Simulation summary

| crystal | symmetry | method | result |
|---|---|---|---|
| TaPd₁₂Ga₃ | P4/mmm, #123 | r²SCAN | ΔHf -0.50 eV per atom |
| La₂CrNpS₆ | P2₁/c, #14 | r²SCAN | mean atomic volume 23.4 Å^3/atom |
| LiHg2Br5 | P1 | r2SCAN+rVV10 shifted to the HSE06 gap | E_onset (direct absorption, α = 1/μm) 3.15 eV; computed energy difference ΔE (absorption onset minus band gap) 0.08 eV; E_onset (direct absorption, α = 10/μm) 3.68 eV; α_dir(589 nm) 0.00 per μm; maximum theoretical PV efficiency for a 0.5-micrometer-thick absorber (direct absorption only) 3.0 % |
| Ba₆Pd₃Ag | P2₁/m, #11 | r²SCAN | nearest-neighbour bond length d(Ba–Pd) 3.13 Å; nearest-neighbour bond length d(Ba–Ag) 3.50 Å |